Calculated properties

amorphous SiO2 with a methylated surface, used as a model of SiOCH, having 2.8 Si-CH3 and 1.4 OH per square nanometer, reaction O-H* + Ru(EtCp)2 → O-Ru(EtCp)* + EtCpH (Ru(EtCp)2 = bis(ethylcyclopentadienyl)ruthenium) at a full inhibitor layer of (dimethylamino)dimethyl(3,3,3-trifluoropropyl)silane (bound by SiMe2(C2H4CF3)(NMe2) + H* → SiC5H10F3* + C2H7N; 0.7 per nm²), surface cell area 1.45 nm² by rev-vdW-DF2//r2SCAN+rVV10 (remark: not checked against measurements; an unconfirmed saddle; includes a rearrangement of the surface; one patch of a glass that a learned potential made; the slab may have a lower form) → apparent barrier (transition state vs. separated reactants) 1.91 eV, ΔE‡ (from the adsorbed state) 2.58 eV, inhibitor-induced shift in transition-state energy (inhibited minus uninhibited surface, each at its best site) 0.70 eV
bare Ru(0001), reaction [C2H5O]* + Hf(MeCp)2Me(OMe) → Me* + [C2H5O]Hf(MeCp)2(OMe) (Hf(MeCp)2Me(OMe) = methoxo(methyl)bis(methylcyclopentadienyl)hafnium) at a full inhibitor layer of ethanol (bound by EtOH → C2H5O* + ½ H2; 5.7 per nm²), 1.57 nm² cell by r2SCAN+rVV10 (remark: not checked against measurements; an unconfirmed saddle) → apparent barrier (transition state vs. separated reactants) 1.31 eV, ΔE‡ (from the adsorbed state) 1.90 eV